- Hf2AlO (P63/mmc): hybrid DFT (HSE06) mean density of states in a window of roughly ±0.2 eV centred on EF 0.354 states/eV per atom, polycrystalline shear modulus in the Voigt-Reuss-Hill approximation 101.8 GPa, VRH Young's modulus 252.1 GPa, C11 295.8 GPa, C12 76.35 GPa, C13 113.0 GPa
- AgPt₄Sr₂As₃ (P-4m2), keeping the Sr₂Pt₄AgSb₃ lattice: DFT (r2SCAN) computed band gap 0.0 eV
- Pb₆ScCa (P4/mmm): hybrid DFT (HSE06) (remark: doubtful) mean density of states in a window of roughly ±0.2 eV centred on EF 0.493 states/eV per atom
- AgFe₂S₄ (Fd-3m): TM (remark: not the ground state) mean density of states in a window of roughly ±0.4 eV centred on EF 0.716 states/eV per atom, spin polarization around the Fermi energy -67.18 %, largest single-site spin moment (m_max) 1.424 μ_B
- Cu₄Ti₂ZrHfSi₈ (I4mm), sheared by +1.5% between the [110] and [001] axes: DFT (r2SCAN) mean density of states in a window of roughly ±0.4 eV centred on EF 0.385 states/eV per atom, total energy per atom referenced to zero strain 1.201 meV per atom, shear stress τ 1.784 GPa
- TcF₆ (technetium hexafluoride) (R-3), at 4 GPa: PBEsol+DMFT max. long-lived d moment (PM state) 0.849 μ_B, largest instantaneous d-shell magnetic moment 1.651 μ_B
- Al₄Pt₃IrSr₂ (P-4m2): PET-OMAD-S (machine-learned potential) (remark: without LO-TO splitting) highest phonon wavenumber at q = 0 (without LO–TO splitting) 345 cm^-1
- AgLaO₂ (P6₃/mmc): DFT (PBEsol) average volume per atom 19 Å3/atom
- In4BP3As2 (Imm2): revTPSS (remark: doubtful: the gap is so narrow that the bands may be inverted) average electron effective mass 0.25 m_0
- SrNiSeO6 (P312): revTPSS (remark: doubtful: it includes the strain energy of another functional's geometry) E_form -1.3 eV/atom
- Cu₃Ni₂Co₂ (Imm2): MACE-MPA-0 (machine-learned potential) average volume per atom 11 Å3/atom
- Co2Ru4Ni6Cu3 (C2/m): N12 mean density of states in a window of roughly ±0.4 eV centred on EF 1.241 states/eV per atom, spin polarization around the Fermi energy -6.56 %, largest single-site spin moment (m_max) 0.608 μ_B
- HfTiScN (P-3m1): DFT (PBEsol) bulk modulus B0 127 GPa
- Fe2C (I4/mcm): PBEsol+SOC net magnetic moment μ 1.1 Bohr magnetons per atom; vs measured: Fe2C (ε): saturation moment per atom = 1.15 μB
- Cd₈SSe₇ (P3m1): PBE0 computed lowest direct band-gap energy E_dir 2.219 eV
- Al₃NiRu₂ (P4/mmm), keeping the Fe₂NiAl₃ lattice: DFT (r2SCAN) ⟨dNN⟩ 2.457 Å, average of the 8 shortest interatomic distances from the Ru site 2.483 Å
- CoFe₂YC (P4/mmm): HLE17 net magnetic moment μ 1.2 Bohr magnetons per atom
- Mg₃Cd₃S₂Se₄ (P3m1), -1% [11-20] uniaxial strain: DFT (r2SCAN) average volume per atom 26 Å3/atom
- CdZn5O6 (P3m1): BLYP E_form -1.5 eV/atom
- In₂Cu₂Pd₃ (R-3m), (0001) plane strained biaxially by +1%: SevenNet-0 (machine-learned potential) average volume per atom 17 Å3/atom
- Zr₃S₂Te₂Se₂ (P1), P1-type order, 40% pairs of dissimilar atoms: r2SCAN+D3(BJ) calculated density 5.138 g cm⁻³, ⟨dNN⟩ 2.650 Å, lattice parameter a 6.608 Å, length of lattice vector b 7.466 Å, c 9.970 Å
- Ti3N2O (C2/m): TM mean density of states in a window of roughly ±0.4 eV centred on EF 0.441 states/eV per atom
- SnPb₄Se₂Te₃ (R-3m): DFT (PBEsol) (remark: doubtful: the gap is so narrow that the bands may be inverted) hole effective mass (harmonic mean over directions) 0.081 m_0
- Sn₂SeTe (Cm): r2SCAN+rVV10 average of the 5 shortest interatomic distances from the Sn site 3.111 Å